We ran PBE+D3(BJ) on gallium monosulfide (GaS) [P6$_{3}$mc, no. 186] (strained +3.38% in shear between [1-100] and [11-20]) and found that its mean distance to the nearest neighbour is 2.331 Å, its shortest distance from S to its first shell of neighbours is 2.331 Å and its longest distance from S to its first shell of neighbours is 2.352 Å. When Y$_{2}$ScInN$_{4}$ [R3m, no. 160] (-4.5% biaxial strain parallel to (0001), zero out-of-plane strain) is calculated with PBE, the mean distance to the nearest neighbour is 2.289 Å, the shortest distance from In to its first shell of neighbours is 2.294 Å and the longest distance from In to its first shell of neighbours is 2.316 Å. We ran r²SCAN+rVV10 on PbCdSe2 [P-6m2] (on the lattice of PbZnSe2) and found that its mean distance to the nearest neighbour is 2.653 Å and its mean distance from the Cd site to its 3 nearest neighbours is 2.533 Å. We ran PBE on ordered MgS$_{0.5}$Te$_{0.5}$ [P3m1, no. 156] (+2.4% biaxial strain parallel to (11-20), zero out-of-plane strain) and found that its mean distance to the nearest neighbour is 2.590 Å, its shortest distance from Te to its first shell of neighbours is 2.772 Å and its longest distance from Te to its first shell of neighbours is 2.875 Å. When InZnAs [F-43m, no. 216] (in the LiZnAs lattice) is calculated with PBEsol, the mean distance to the nearest neighbour is 2.547 Å and the mean distance from the In site to its 4 nearest neighbours is 2.547 Å. When gray antimony (Sb) (uniaxial [11-20] strain of +1.5%, laterally clamped) is calculated with PBE, the mean distance to the nearest neighbour is 2.956 Å, the shortest distance from Sb to its first shell of neighbours is 2.956 Å and the longest distance from Sb to its first shell of neighbours is 2.968 Å. We ran PBEsol on Ta$_{2}$Ti$_{3}$Si [P6$_{3}$/mmc, no. 194] (in the Ta$_{2}$V$_{3}$Si lattice) and found that its mean distance to the nearest neighbour is 2.560 Å and its mean distance from the Ti site to its 6 nearest neighbours is 2.476 Å. When tantalum(V) oxide (Ta$_{2}$O$_{5}$) [Pmm2, no. 25] (uniaxial [010] strain of +1.6%, laterally clamped) is calculated with PBE, the mean distance to the nearest neighbour is 1.951 Å, the shortest distance from O to its first shell of neighbours is 1.924 Å and the longest distance from O to its first shell of neighbours is 2.178 Å. We ran PBE on ordered Cd$_{0.5}$Zn$_{0.5}$O [P-4m2, no. 115] (in the MgZnO$_{2}$ lattice) and found that its mean distance to the nearest neighbour is 1.952 Å and its mean distance from the Cd site to its 4 nearest neighbours is 2.101 Å. When GdScO3 [Pnma] (+3% uniaxial strain along [100], other dimensions held) is calculated with PBE, the mean distance to the nearest neighbour is 2.158 Å, the shortest distance from Sc to its first shell of neighbours is 2.121 Å and the longest distance from Sc to its first shell of neighbours is 2.171 Å. When TaWC$_{2}$ [P3m1, no. 156] (uniaxial [1-100] strain of -3.6%, laterally clamped) is calculated with PBE, the mean distance to the nearest neighbour is 2.017 Å, the shortest distance from C to its first shell of neighbours is 1.985 Å and the longest distance from C to its first shell of neighbours is 2.061 Å. We ran PBE on NiHg [P4/mmm, no. 123] (in the PdHg lattice) and found that its mean distance to the nearest neighbour is 2.896 Å and its mean distance from the Ni site to its 12 nearest neighbours is 2.959 Å. We ran PBEsol on Sn$_{2}$Ge$_{2}$SSe$_{3}$ [R-3m, no. 166] (+2.4% biaxial strain parallel to (0001), zero out-of-plane strain) and found that its mean distance to the nearest neighbour is 2.869 Å, its shortest distance from Se to its first shell of neighbours is 2.845 Å and its longest distance from Se to its first shell of neighbours is 2.985 Å. When GaBNP [Pm] (on the lattice of AlBNP) is calculated with PBE, the mean distance to the nearest neighbour is 1.772 Å and the mean distance from the Ga site to its first shell of neighbours is 2.040 Å. We ran PBE on ordered Ta$_{0.5}$Nb$_{0.5}$P [Imm2, no. 44] (strained +1.5% in shear between [010] and [100]) and found that its mean distance to the nearest neighbour is 2.528 Å, its shortest distance from Ta to its first shell of neighbours is 2.527 Å and its longest distance from Ta to its first shell of neighbours is 2.562 Å. When TiNb$_{3}$Li$_{4}$ [Im-3m, no. 229] (-3% biaxial strain parallel to (111), zero out-of-plane strain) is calculated with PBEsol, the mean distance to the nearest neighbour is 2.609 Å, the shortest distance from Li to its first shell of neighbours is 2.609 Å and the longest distance from Li to its first shell of neighbours is 2.680 Å.